Calculated properties

r²SCAN with half a core hole run on amorphous In-Ga-Zn oxide (In:Ga:Zn = 4:1:1), O atom (neighbours Ga at 1.93 Å (which has 4 O), In at 2.11 Å (5 O), In at 2.13 Å (5 O), In at 2.24 Å (6 O)), defect-free, quenched sample 5, 1 eV broadening, energy scale calibrated to ZnO's measured peak (remark: such values missed their lab check; a learned potential made the glass) finished: location of the 5th of 5 maxima in the O K-edge absorption cross-section = 546.6 eV